DFT results

When Ba₂Nb₄O₇ (I4/mmm) is calculated with r2SCAN+rVV10, the density is 6.74 g/cm³, the cohesive energy is 6.71 eV/atom and the states at Fermi level is 0.228 per eV per atom. We ran r2SCAN on NbNiGe (Pnma) and found that its density is 8.78 g/cm³, its energy above competing phases is -99 meV/atom, its cohesive energy is 5.52 eV/atom and its states at Fermi level is 0.55 per eV per atom. When LuRuGa₃ (Pm3̄m) is calculated with r2SCAN, the density is 9.59 g/cm³, the energy above competing phases is 5 meV/atom, the cohesive energy is 4.42 eV/atom and the states at Fermi level is 0.33 per eV per atom. We ran r2SCAN on Zr₂CH (P3m1) and found that its density is 6.14 g/cm³, its energy above competing phases is 24 meV/atom, its cohesive energy is 6.15 eV/atom and its states at Fermi level is 0.45 per eV per atom.